Calculated properties

BaEu2PtO5 (P-4b2), at 300 K by DFT-r2SCAN => heat-carrier mean free path (median) 6.1 nm, median velocity of the phonons responsible for heat conduction 2.2 km/s, thermal-conductivity-weighted median phonon lifetime 3.3 ps
TeSe$_2$ (C2), at a temperature of 300 K by r2SCAN+rVV10 => heat-carrier mean free path (median) 18 nm, median velocity of the phonons responsible for heat conduction 1.8 km/s, thermal-conductivity-weighted median phonon lifetime 9.8 ps
Au$_2$AgO$_4$ (I4$_1$/a), at a temperature of 600 K by DFT-r2SCAN => heat-carrier mean free path (median) 33 nm, median velocity of the phonons responsible for heat conduction 2.1 km/s, thermal-conductivity-weighted median phonon lifetime 16 ps
CuCa$_2$F$_6$ (Cmce), at a temperature of 300 K by DFT-r2SCAN => heat-carrier mean free path (median) 21 nm, median velocity of the phonons responsible for heat conduction 3.0 km/s, thermal-conductivity-weighted median phonon lifetime 5.8 ps